Computed values

r²SCAN+SOC predicts that hafnium on the titanium site in AuTi3C (Pm-3m, cubic) (1 out of 21) (remark: doubtful: it includes the strain energy of another functional's geometry) has a substitutional energy of 0.20 eV. DFT-HSE06 gives ordered PbS0.5Te0.5 (R-3m, rhombohedral) a calculated largest eigenvalue gap in the neighborhood of the Fermi level of 0.948 eV and a calculated E_gap (HOMO-LUMO) of 0.948 eV. DFT-HSE06 predicts that a (110) slab of GaInAgLa (F-43m, cubic) (12.6 Å thick) (remark: doubtful: it includes the strain energy of another functional's geometry) has a specific surface energy of 0.71 J/m^2. BEEF-vdW gives a (101) slab of CoFe2B2 (P4/mbm, tetragonal) (5.0 Å thick) a net magnetization of 0.89 μ_B/atom.